Simulation summary

Crystal; Space group; Case; Theory; Remark; Result
TaC; Fm-3m; Ar trapped at a vacancy of Ta, 6 C and 12 Ta around Ar, counting the energy to form the vacancy, Ar dissolved from its own gas, removed Ta placed in a pure Ta reservoir; RPBE on rescaled r2SCAN geometries; not checked against measurements; "solution energy (without zero-point energy) 11.67 eV; solution energy (with zero-point energy from r2SCAN) 11.73 eV"
amorphous ZrSiO4; -; reaction Si-O + NH3 → Si-NH2 + H-O of one molecule with one Si-O bond, at one 1.64 Å bond picked for a low transition state, with the attacked Si bonded to 4 O, and the leaving O to 1 Si and 2 Zr at angles of 100° and 137° to the bond; PBE0-D3(BJ) on r2SCAN+rVV10 geometries; "the same calculation in r2SCAN+rVV10 missed its lab check on reaction energies; a learned potential made the glass; other bonds change too; the search is unsure in glasses with a metal"; reaction energy (from the free gas and the empty glass, negative if favourable) -0.15 eV
Re4 cluster adsorbed on the clean (-111) surface of monoclinic HfO2; -; -; r2SCAN+rVV10; "this method missed its lab check; reactions weren't searched for, so a lower one may exist"; energy of a form that breaks surface bonds, relative to the lowest intact form -0.43 eV
AlN; -; boron-nitrogen pair (B_Al–N_i), charge +1, Cs symmetry, atom: the defect's N, with 1 N, 1 B and 1 Al as neighbours; r2SCAN meta-GGA; the ground state's spin is unsure; "on-site force constant (stiffest axis, with all other atoms held) 60.9 eV/Å²; on-site force constant (middle axis, with all other atoms held) 14.1 eV/Å²; on-site force constant (softest axis, with all other atoms held) 6.76 eV/Å²"
gaseous NClBr2; -; name: dibromochloroamine; binary-encounter-Bethe (BEB) theory on G0W0 levels//ωB97X-D3(BJ); not checked against measurements; "electron-impact ionization rate coefficient (Maxwellian electrons, kT = 2 eV) 3.7e-16 m³/s; electron-impact ionization rate coefficient (Maxwellian electrons, kT = 3 eV) 3.1e-15 m³/s; electron-impact ionization rate coefficient (Maxwellian electrons, kT = 5 eV) 2e-14 m³/s; electron-impact ionization rate coefficient (Maxwellian electrons, kT = 10 eV) 1e-13 m³/s"
N-substituted 2H-MoS2 (P63/mmc, 1.56% of S replaced, N_N = 5.8×10²⁰ cm⁻³); -; periodically doped bulk layered solid, neutral dopants, cell held at the pristine r2SCAN+rVV10 size and shape, no spin-orbit interaction; r2SCAN on r2SCAN+rVV10 geometries; not checked against measurements; "shift on doping of the lowest level into which the valence band edge splits -0.592 eV; spectral weight of the lowest level into which the valence band edge splits 14 %; shift on doping of the second-lowest level into which the valence band edge splits 0.130 eV; spectral weight of the second-lowest level into which the valence band edge splits 84 %"
monoclinic As2Se3; -; gold on the arsenic site (Au_As), 4e Wyckoff site, 3 Se neighbours, mean distance 2.43 Å; r2SCAN+rVV10 with HSE06 band edges; "spin-orbit coupling matters here, and is left out; less sure for a partly filled d or f shell; a lower state may be missing"; "transition level above valence band (0/-1) 0.84 eV; transition level below conduction band (0/-1) 1.16 eV"
(W_Ga + H) near the a-SiO2/a-InGaZnO4 interface (model 2); -; 1.8 angstroms inside the InGaZnO4 (amorphous) from interface 1; HSE06 hybrid DFT; one site in one model; net spin moment (charge state 0) 0.00 μB
aqueous cleavage of the Si-H bond of SiH3-H by F⁻ with NH4⁺; -; extra explicit H2O: 3, etchant: 1 mol/L, preassociated, mechanism: associative; ωB97M-V/C-PCM//B3LYP-D4; "this method missed its lab check; the change with temperature is unreliable"; log10 of the Eyring rate per bond in s⁻¹ (80 °C, 1 mol/L of preassociated etchant) -0.7
amorphous 3:2:1 indium-gallium-zinc oxide; -; "O atom (bonded to 2 In and 1 Ga; 3.00 Å from the defect) at interstitial H (charge -1; as a hydroxyl; nearest metals In at 2.6 Å, Zn at 2.6 Å, In at 2.7 Å, Ga at 2.8 Å and Ga at 3.0 Å)"; LAK on r2SCAN geometries; "such values missed their lab check; a learned potential made the glass; it may ionize in a larger cell; metals trap two of the electrons, and in HSE06 such forms are almost never as stable as charge +1; the sign means little, as η is near 1"; quadrupole coupling C_Q of ¹⁷O -4.84 MHz
a-In-Ga-O (cation ratio In:Ga = 1:2); -; "O atom (bonded to 2 In and 2 Ga; 2.89 Å from the defect) at interstitial H (charge +1; as a hydroxyl; nearest metals Ga at 2.3 Å, In at 2.4 Å, In at 2.6 Å, Ga at 2.7 Å and In at 2.9 Å)"; LAK on r2SCAN geometries; "such values missed their lab check; a learned potential made the glass"; quadrupole coupling C_Q of ¹⁷O 2.12 MHz
clean AlAs(001)-c(4×4)β surface; -; reaction AsH3(g) → AsH2* + H* (dissociative adsorption) at the two atoms of one dimer (bare As and bare As), middle dimer of its block, 1.28 nm² cell; HSE06-D3(BJ)//r2SCAN+rVV10; "its k-points omit Γ, so the gap may be too wide; other bonds change too"; theoretical gap of the thin slab with its surface states (with the products adsorbed) 1.13 eV